DFT results

crystal; symmetry; method; hole effective mass (harmonic mean over directions) [m_e]; G_VRH [GPa]; Young's modulus (Voigt–Reuss–Hill average) [GPa]; E_mix (ref. Al₂SiSe and Al₂SnSe, both I4̄2d) [meV atom⁻¹]; Poisson's ratio νH in the Hill approximation; polycrystalline P-wave velocity [km s⁻¹]
Al4SnSiSe2; I-4; DFT-r2SCAN; 0.491; 31.82; 80.83; 11.92; 0.270; 5.435